Computed values

- Cu1 Hf3 In1 Ir2 Sb2 in Imm2: GGA-PBEsol shear modulus 71 GPa, Young's modulus 183 GPa
- VRu3 in R-3m: r²SCAN formation energy -0.04 eV/atom
- perovskite YGaO3: r²SCAN volume 11.0 Å³/atom
- Ba24In15SbP32 in P1: r²SCAN density 4.63 g/cm³, energy above competing phases 22 meV/atom, cohesive energy 3.72 eV/atom